Computed values

With r2SCAN+rVV10, we obtain for KEu2I5 [P21/c] an electrons per atom (filled shells, K 3p) of 6.0, a band centre from the valence band top (filled shells, K 3p) of -15.46 eV, an electrons per atom (filled shells, Eu 5d) of 1.3, an electrons per atom (filled shells, Eu 4f) of 7.0, a band centre from the valence band top (filled shells, Eu 4f) of -0.21 eV and an electrons per atom (filled shells, I 5p) of 5.4.
With r2SCAN meta-GGA, we obtain for RhAsS [Pca21] an electron mass (along c) of 0.49 m_e, an electron mass (along a) of 0.63 m_e and an electron mass (along b) of 0.99 m_e.
With r2SCAN meta-GGA, we obtain for CsGdMo₂O₈ [P2/c, No. 13] an elastic constant (C44) of 22.8 GPa, an elastic constant (C55) of 7.2 GPa, an elastic constant (C66) of 11.7 GPa, an elastic constant (C15) of 5.4 GPa, an elastic constant (C25) of 1.8 GPa and an elastic constant (C35) of -2.5 GPa.
Calculations on Cl₆HfSr [R3̄, No. 148] with r2SCAN+rVV10 yield an electron density of states mass of 5.6 m_e, an effective density of conduction states at 300 K of 3.3e+20 per cm³, a distance to the next conduction band of 0.02 eV, a hole mass of 7.1 m_e, a hole density of states mass of 21 m_e and an effective density of valence states at 300 K of 2.4e+21 per cm³.